Simulation summary

r2SCAN+rVV10 predicts that the (001) surface of SnH4 (space group C2/c) has a specific surface energy of 0.08 J m⁻².
DFT-r2SCAN gives a neutral missing O atom in rhombohedral RbSmO$_2$ (space group R$\bar{3}$m) (remark: 4f moments left out) a change in total cell magnetization due to one vacancy of 0.00 Bohr magnetons.
DFT-r2SCAN predicts that wurtzite lithium bromide has a formation energy of -1.74 eV/atom. In experiments on LiBr (NaCl type, Fm-3m), the formation enthalpy is -83.9 kcal/mol (298 K).
r2SCAN+rVV10 gives orthorhombic Rh$_2$AgZn$_3$ (space group Cmmm) a shear modulus G of 75 GPa and an E-modulus of 196 GPa.